At the transition-state theory on optB88-vdW//r²SCAN+rVV10 level, MoCl5 adsorbed on a full inhibitor layer of benzoic acid (bound by PhCOOH → C7H5O2* + ½ H2; 2.0 per nm²) on clean (110) facet of Mo (1.54 nm² cell) (remark: not checked against measurements; with estimated vibrations) shows an Arrhenius activation energy of molecular desorption at 400 °C of 2.00 eV, a lg(k_des/s⁻¹), molecular desorption, T = 250 °C of -1.3, a lg(k_des/s⁻¹), molecular desorption, T = 400 °C of 3.1 and a lg(k_des/s⁻¹), molecular desorption, T = 550 °C of 5.8.

At the transition-state theory on optB88-vdW//r²SCAN+rVV10 level, HfCl4 adsorbed on a full inhibitor layer of trichloro(propyl)silane (bound by Si(nPr)Cl3 + H* → SiC3H7Cl2* + HCl; 2.5 per nm²), less one molecule per cell, on a-HfO₂ (6.7 OH/nm²) (1.19 nm² cell) (remark: not checked against measurements; one patch of a glass that a learned potential made; with estimated vibrations) shows an Arrhenius activation energy of molecular desorption at 250 °C of 1.80 eV, a lg(k_des/s⁻¹), molecular desorption, T = 150 °C of -3.0, a lg(k_des/s⁻¹), molecular desorption, T = 250 °C of 1.1 and a lg(k_des/s⁻¹), molecular desorption, T = 350 °C of 3.9.

According to rev-vdW-DF2//r²SCAN+rVV10, the reaction HfCl4 → HfCl4* (between the inhibitors) at a full inhibitor layer of butyltrihydroxysilane (bound by Si(nBu)(OH)3 → SiC4H11O3* + ½ H2; 5.1 per nm²), less one molecule per cell, on bare Ru(0001) (1.57 nm² cell) (remark: not checked against measurements; the reference layer relaxed to a lower form; the top may be a constrained point on the way into the layer) has a transition-state energy relative to the separated reactants of 0.59 eV and a reaction barrier from the adsorbed state of 0.94 eV.

At the r²SCAN+rVV10 level, the reaction O-H* + Mo(NMe2)4 → O-Mo(NMe2)3* + HNMe2 (Mo(NMe2)4 = tetrakis(dimethylamido)molybdenum) on disordered RuO2 layer on Ru(0001), with 3.8 OH per nm² (a model of ruthenium's native oxide) (1.57 nm² cell) (remark: this method missed its lab check on barriers; a lower path may exist; includes a change of the surface's moments; includes a rearrangement of the surface; one patch of a glass that a learned potential made) shows a reaction barrier from the adsorbed state of 0.15 eV.

According to transition-state theory on r²SCAN+rVV10, HfCl4 adsorbed on a full inhibitor layer of 3-hexyne (bound by hexyne → C6H9* + ½ H2; 3.2 per nm²), less one molecule per cell, on bare cubic TaN(100), distorted (1.54 nm² cell, gas at 10 Pa) (remark: not checked against measurements; it binds more strongly between the inhibitors; its electronic state is in doubt; the ideal slab's distortion is peculiar to this cell; with estimated vibrations) has a log10(equilibrium coverage) of the molecularly adsorbed species at 250 °C, as a fraction of sites and with reactions neglected of -3.2.

At the ωB97M-V//r²SCAN+rVV10 level, the reaction O-[C10H23Si]* + MoO2Cl2 → O-MoOCl2(O[C10H23Si])* at a full inhibitor layer of (dimethylamino)dimethyl(octyl)silane (bound by SiMe2(nOct)(NMe2) + H* → SiC10H23* + C2H7N; 2.7 per nm²), less one molecule per cell, on a-Al₂O₃ (7.2 OH/nm²) (1.11 nm² cell) (remark: not checked against measurements; one patch of a glass that a learned potential made; the slab has a lower form) shows a transition-state energy relative to the separated reactants of 0.45 eV, a reaction barrier from the adsorbed state of 1.00 eV and a reaction energy before product desorption, relative to the separated reactants of -0.86 eV.

According to transition-state theory on optB88-vdW//r²SCAN+rVV10, tricarbonyl(trimethylenemethane)ruthenium adsorbed on a full inhibitor layer of imidazole (bound by imidazole → C3H3N2* + ½ H2; 6.1 per nm²) on clean (111) facet of Cu (1.48 nm² cell) (remark: not checked against measurements; with estimated vibrations) has a lg(k_des/s⁻¹), molecular desorption, T = 150 °C of 12.1.

According to ωB97M-V//r²SCAN+rVV10, the reaction O-H* + Ta(NtBu)(NMe2)3 → O-Ta(NtBu)(NMe2)2* + HNMe2 (Ta(NtBu)(NMe2)3 = (tert-butylimido)tris(dimethylamido)tantalum) at a full inhibitor layer of (dimethylamino)trimethylsilane (bound by SiMe3(NMe2) + H* → SiC3H9* + C2H7N; 2.8 per nm²), less one molecule per cell, on a-SiO₂ (4.1 OH/nm²) (1.45 nm² cell) (remark: not checked against measurements; one patch of a glass that a learned potential made; the slab has a lower form) has a reaction energy before product desorption, relative to the separated reactants of -1.89 eV and a reaction energy from the separated reactants to the separated products of -1.06 eV.

According to RPBE//r²SCAN+rVV10, the reaction MoF6 → MoF5* + F* on TiN(111) fully covered by NH groups sitting where the next N atoms would be (0.93 nm² cell) (remark: r2SCAN+rVV10 missed its lab check on barriers; a structure isn't fully relaxed; crowded by its periodic images; the adsorbed molecule is an ion) has a reaction barrier from the adsorbed state of 1.64 eV.

According to rev-vdW-DF2//r²SCAN+rVV10, the reaction [C2H5S2]* + Ru(tmm)(CO)3 → [C2H5S2]Ru(tmm)(CO)2* + CO (Ru(tmm)(CO)3 = tricarbonyl(trimethylenemethane)ruthenium) at a full inhibitor layer of 1,2-ethanedithiol (bound by ethanedithiol + NH2* → C2H5S2* + NH3; 3.4 per nm²), less one molecule per cell, on NH₂/NH-terminated amorphous Si₃N₄ (4.3 NH₂/nm², 4.3 NH/nm²) (1.16 nm² cell) (remark: not checked against measurements; its edge-sharing tetrahedra may be unusually reactive; one patch of a glass that a learned potential made; the reference layer relaxed to a lower form; the slab has a lower form) has a reaction energy before product desorption, relative to the separated reactants of 0.38 eV and a reaction energy from the separated reactants to the separated products of 0.51 eV.

According to transition-state theory on rev-vdW-DF2//r²SCAN+rVV10, the reaction MoO2(acac)* + H2 → MoHO2* + Hacac on amorphous MoO3 with 4.1 OH per nm² (a model of molybdenum's native oxide), carrying the product of O-H* + MoO2(acac)2 → O-MoO2(acac)* + Hacac (1.46 nm² cell, gas at 10 Pa) (remark: not checked against measurements; from a constrained structure, not a true saddle; one patch of a glass that a learned potential made; the precursor's own reaction is doubtful; with estimated vibrations) has an activation energy of the reaction from the adsorbed state, from the local Arrhenius slope at 250 °C of 1.42 eV, a log10[k(250 °C)/s⁻¹] for the adsorbed precursor state reacting of -2.4 and a log10 of the reactive sticking probability at 250 °C of -16.6.

According to rev-vdW-DF2//r²SCAN+rVV10, the reaction O-H* + Hf(NMe2)4 → O-Hf(NMe2)3* + HNMe2 (Hf(NMe2)4 = tetrakis(dimethylamido)hafnium) at a full inhibitor layer of (dimethylamino)trimethylsilane (bound by SiMe3(NMe2) + H* → SiC3H9* + C2H7N; 3.3 per nm²), less one molecule per cell, on Si₀.₅Ge₀.₅(100) with Si-OH and Ge-H on every dimer, zigzagging between the two sides of the row (1.22 nm² cell) (remark: not checked against measurements; one random arrangement of the alloy) has a reaction energy before product desorption, relative to the separated reactants of -0.85 eV and a reaction energy from the separated reactants to the separated products of -1.11 eV.

According to rev-vdW-DF2//r²SCAN+rVV10, the reaction Si-H* + MoOCl4 → Si-Cl* + MoHOCl3 on (110) face of silicon in which every outermost atom carries one hydrogen atom (1.25 nm² cell) (remark: r2SCAN+rVV10 missed its lab check on barriers; an electron probably moves on adsorption; the path was followed in a higher electronic state) has a reaction barrier from the adsorbed state of 1.30 eV.

At the r²SCAN+rVV10 level, the reaction CCTBA → C12H9Co2O6* + H* (by C-H scission; CCTBA = dicobalt hexacarbonyl tert-butylacetylene) on clean (0001) facet of Co (1.47 nm² cell) (remark: not checked against measurements) shows a reaction energy before product desorption, relative to the separated reactants of -5.08 eV.

According to transition-state theory on optB88-vdW//r²SCAN+rVV10, the reaction [C6H5N]H* + Hf(OiPr)4 → [C6H5N]Hf(OiPr)3* + iPrOH (Hf(OiPr)4 = tetraisopropoxohafnium) at a full inhibitor layer of aniline (bound by aniline → C6H6N* + ½ H2; 2.7 per nm²) on bare W(110) (1.48 nm² cell, gas at 10 Pa) (remark: not checked against measurements; the separated products may be too high; with estimated vibrations) has an Arrhenius activation energy for product desorption into the gas phase at 250 °C of 1.04 eV and a log10 of the desorption rate constant of the gaseous product in s⁻¹ at 250 °C of 6.7.

At the transition-state theory on r²SCAN+rVV10 level, the reaction C6H11O* + H* → C6H12O at a full inhibitor layer of 3-hexyne (bound by hexyne + H* → C6H11*; 2.7 per nm²) on amorphous WO3 with 4.1 OH per nm² (a model of tungsten's native oxide) (1.46 nm² cell) (remark: this method missed its lab check on layers' densities and losses; one patch of a glass that a learned potential made; the loss may only thin the layer) shows a log10 of net reaction events per site per second at 150 °C, disregarding competing reactions of -8.2, a log10 of net reaction events per site per second at 250 °C, disregarding competing reactions of -4.2, a log10 of net reaction events per site per second at 350 °C, disregarding competing reactions of -1.5 and a log10 of net reaction events per site per second at 450 °C, disregarding competing reactions of 0.4.

According to optB88-vdW//r²SCAN+rVV10, the reaction Mo(NMe2)3* + H2 → MoH(NMe2)2* + HNMe2 on Cu2O(100) with 5.6 bridging OH per nm² (a model of copper's native oxide), carrying the product of O-H* + Mo(NMe2)4 → O-Mo(NMe2)3* + HNMe2 (1.43 nm² cell) (remark: not checked against measurements; its electronic state is in doubt) has a reaction barrier from the adsorbed state of 1.10 eV and a transition-state energy relative to the separated reactants of 1.06 eV.